DFT results

## a-InZnO (In:Zn = 1:5), O atom (bonded to 1 In and 3 Zn at 1.89 to 2.41 Å), defect-free, quenched sample 2
r2SCAN with semicore states results
remark: such values missed their lab check; a learned potential made the glass
nuclear quadrupole coupling constant C_Q of ¹⁷O: 3.82 MHz

## amorphous mixed oxide of indium, gallium and zinc in the atomic proportions 5:1:3, O atom (bonded to 3 In at 2.04 to 2.12 Å), defect-free, quenched sample 2
HSE06 on r2SCAN geometries results
remark: such values missed their lab check; a learned potential made the glass
nuclear quadrupole coupling constant C_Q of ¹⁷O: 5.14 MHz

## amorphous mixed oxide of indium, gallium and zinc in the atomic proportions 2:2:1, O atom (bonded to 1 In and 2 Ga; to 1 In and 3 Ga without the defect; 3.11 Å from the defect) at interstitial H (charge +1; as a hydroxyl; nearest metals In at 2.4 Å, In at 2.6 Å, Ga at 2.7 Å, In at 3.1 Å and In at 3.3 Å)
LAK on r2SCAN geometries results
remark: such values missed their lab check; a learned potential made the glass; includes a lasting rearrangement of the glass
nuclear quadrupole coupling constant C_Q of ¹⁷O: 4.05 MHz

## low-density amorphous structure of InGaZnO4 at 5.24 grams per cubic centimetre, O atom (bonded to 1 In, 1 Ga and 1 Zn at 1.82 to 2.15 Å), defect-free, quenched sample 7
r2SCAN with semicore states results
remark: such values missed their lab check; a learned potential made the glass
nuclear quadrupole coupling constant C_Q of ¹⁷O: 5.22 MHz

## amorphous mixed oxide of indium, gallium and zinc in the atomic proportions 4:2:3, O atom (bonded to 1 Ga and 2 Zn at 1.82 to 1.96 Å), defect-free, quenched sample 4
DFT (r2SCAN) results
remark: such values missed their lab check; a learned potential made the glass
nuclear quadrupole coupling constant C_Q of ¹⁷O: 5.79 MHz
EFG asymmetry parameter η: 0.18

## amorphous mixed oxide of indium, gallium and zinc in the atomic proportions 1:2:1, O atom (bonded to 3 In and 1 Zn; 2.91 Å from the defect) at an O vacancy holding one H (charge +1; as H on metal; the missing O was bonded to 1 In, 2 Ga and 1 Zn; nearest metals Ga at 1.8 Å, In at 2.0 Å, Ga at 2.5 Å, Zn at 2.6 Å and Ga at 3.7 Å)
HSE06 on r2SCAN geometries results
remark: such values missed their lab check; a learned potential made the glass
nuclear quadrupole coupling constant C_Q of ¹⁷O: -2.92 MHz

## amorphous mixed oxide of indium, gallium and zinc in the atomic proportions 10:1:1, O atom (bonded to 3 In and 1 Zn; 3.32 Å from the defect) at an O vacancy (charge 0; the missing O was bonded to 2 In and 1 Ga; nearest metals Ga at 1.8 Å, In at 2.1 Å, In at 2.6 Å, In at 3.1 Å and In at 3.2 Å)
DFT (r2SCAN) results
remark: such values missed their lab check; a learned potential made the glass; it may ionize in a larger cell
nuclear quadrupole coupling constant C_Q of ¹⁷O: -1.55 MHz
EFG asymmetry parameter η: 0.82

## amorphous mixed oxide of indium, gallium and zinc in the atomic proportions 1:3:2, O atom (of a hydroxyl; neighbours Zn at 1.96 Å (which has 4 O), In at 2.11 Å (6 O); H at 0.985 Å; 0.98 Å from the defect) at an O vacancy holding two H (charge +2; as one H on metal and a hydroxyl; the missing O was bonded to 2 Ga and 1 Zn; nearest metals Ga at 1.7 Å, Zn at 1.9 Å, Ga at 2.5 Å, Ga at 3.1 Å and In at 3.5 Å)
HSE06 on r2SCAN geometries results
remark: such values missed their lab check; a learned potential made the glass
nuclear quadrupole coupling constant C_Q of ¹⁷O: -6.01 MHz
EFG asymmetry parameter η: 0.79

## a-InGaO (In:Ga = 1:2), O atom (bonded to 3 Ga; to 1 In and 3 Ga without the defect; 3.89 Å from the defect) at interstitial H (charge -1; as a hydroxyl; nearest metals Ga at 2.3 Å, Ga at 2.5 Å, In at 2.7 Å, Ga at 2.9 Å and In at 3.1 Å)
HSE06 on r2SCAN geometries results
remark: such values missed their lab check; a learned potential made the glass; metals trap two of the electrons, and in HSE06 such forms are almost never as stable as charge +1
nuclear quadrupole coupling constant C_Q of ¹⁷O: 6.27 MHz

## amorphous mixed oxide of indium, gallium and zinc in the atomic proportions 4:1:1, O atom (bonded to 3 In and 1 Zn; 2.45 Å from the defect) at interstitial H (charge -1; as a hydroxyl; nearest metals Zn at 2.2 Å, In at 2.4 Å, In at 2.6 Å, Ga at 2.7 Å and Zn at 3.2 Å)
HSE06 on r2SCAN geometries results
remark: such values missed their lab check; a learned potential made the glass; the structure isn't a minimum in HSE06; metals trap two of the electrons, and in HSE06 such forms are almost never as stable as charge +1; includes a lasting rearrangement of the glass
nuclear quadrupole coupling constant C_Q of ¹⁷O: -1.72 MHz

## a-InGaO (In:Ga = 3:1), O atom (bonded to 4 In at 2.14 to 2.19 Å), defect-free, quenched sample 3
LAK on r2SCAN geometries results
remark: such values missed their lab check; a learned potential made the glass
nuclear quadrupole coupling constant C_Q of ¹⁷O: -1.20 MHz

## amorphous In-Ga-Zn oxide (In:Ga:Zn = 3:1:2), O atom (bonded to 1 In, 1 Ga and 2 Zn at 2.00 to 2.16 Å), defect-free, quenched sample 1
LAK on r2SCAN geometries results
remark: such values missed their lab check; a learned potential made the glass
nuclear quadrupole coupling constant C_Q of ¹⁷O: -2.54 MHz

## amorphous In-Zn oxide (In:Zn = 1:1), O atom (bonded to 4 In; 3.31 Å from the defect) at interstitial H (charge -1; as a hydroxyl; nearest metals Zn at 2.5 Å, Zn at 2.6 Å, Zn at 2.7 Å, In at 2.8 Å and Zn at 3.0 Å)
LAK on r2SCAN geometries results
remark: such values missed their lab check; a learned potential made the glass; it may ionize in a larger cell; metals trap two of the electrons, and in HSE06 such forms are almost never as stable as charge +1; includes a lasting rearrangement of the glass
nuclear quadrupole coupling constant C_Q of ¹⁷O: 2.01 MHz

## a-InZnO (In:Zn = 2:1), O atom (bonded to 4 In at 2.13 to 2.26 Å), defect-free, quenched sample 1
r2SCAN with semicore states results
remark: such values missed their lab check; a learned potential made the glass
nuclear quadrupole coupling constant C_Q of ¹⁷O: 1.24 MHz

## amorphous mixed oxide of indium, gallium and zinc in the atomic proportions 1:1:2, O atom (neighbours Ga at 1.88 Å (which has 4 O), In at 2.09 Å (6 O), In at 2.16 Å (5 O); 2.43 Å from the defect) at interstitial H (charge -1; as H on metal; nearest metals Ga at 1.6 Å, Ga at 2.4 Å, In at 2.4 Å, Zn at 2.5 Å and Zn at 3.2 Å)
DFT (r2SCAN) results
remark: such values missed their lab check; a learned potential made the glass; usually not the lowest form at this charge
nuclear quadrupole coupling constant C_Q of ¹⁷O: 3.32 MHz
EFG asymmetry parameter η: 0.41

## a-InGaO (In:Ga = 1:1), O atom (bonded to 3 In and 1 Ga; 3.20 Å from the defect) at interstitial H (charge -1; as a hydroxyl; nearest metals In at 2.7 Å, In at 2.7 Å, Ga at 2.9 Å, In at 3.0 Å and In at 3.0 Å)
HSE06 on r2SCAN geometries results
remark: such values missed their lab check; a learned potential made the glass; metals trap two of the electrons, and in HSE06 such forms are almost never as stable as charge +1
nuclear quadrupole coupling constant C_Q of ¹⁷O: 3.50 MHz